rhodium hydride RhH₃ [#71]; r2SCAN+rVV10; energy of formation: 0.01 eV per atom
ZnGa₄Sb₄Te [#1]; r2SCAN+rVV10; energy of formation: -0.23 eV per atom
NOF₃ [#160]; r2SCAN+rVV10; energy of formation: -0.59 eV per atom
CdIn2GeN4 [Pc]; DFT-r2SCAN; energy of formation: -0.09 eV per atom
silver zinc selenide AgZnSe₂ [#115]; DFT-r2SCAN; energy of formation: -0.38 eV per atom
tetradymite-type Bi₂TeSe₂; r2SCAN+rVV10; energy of formation: -0.35 eV per atom [lab value: formation enthalpy = -128 kJ/mol]
NF3 [P213]; r2SCAN+rVV10; energy of formation: -0.56 eV per atom
cobalt molybdenum telluride CoMoTe₄ [#156]; r2SCAN+rVV10; energy of formation: -0.21 eV per atom